amorphous In-Zn oxide (In:Zn = 1:2), O atom (bonded to 4 Zn; 3.02 Å from the defect) at an O vacancy with two H 4.3 Å away (charge 0; as two H on metals; the missing O was bonded to 4 In; the metals nearest to the vacant site are In at 2.2 Å, In at 2.7 Å, In at 2.7 Å, In at 2.9 Å and Zn at 3.0 Å)
functional: r2SCAN meta-GGA
remark: such values missed their lab check; a learned potential made the glass; includes a lasting rearrangement of the glass
¹⁷O quadrupole coupling constant (C_Q): 2.66 MHz
quadrupole asymmetry parameter η: 0.47

amorphous In-Zn oxide (In:Zn = 5:1), O atom (bonded to 4 In at 2.10 to 2.28 Å), defect-free, quenched sample 6
functional: r2SCAN meta-GGA
remark: such values missed their lab check; a learned potential made the glass
¹⁷O quadrupole coupling constant (C_Q): 3.86 MHz
quadrupole asymmetry parameter η: 0.24